Calculated properties

Task: estimate the result of a mean-field microkinetic model on RPBE//rev-vdW-DF2 (worse than guessing on published processes) for thermal ALD growth of Ir on Ir(111) from alternating pulses of [Ir(Me-amd)(CO)2] and SiH4 (doses: 10 Pa for 2 s then 100 Pa for 10 s, with 5 s purges, Me-amd: N,N'-dimethylacetamidinate) (remark: this model missed its lab check; the model has no sink for the precursor's carbon, so any that stays limits growth; no growth of Ir, with solid Si favoured; that may be false, as this functional puts deposition too far uphill; not yet steady).
Answer: net growth per cycle (GPC) of Ir at 300 °C 0.14 atoms/nm²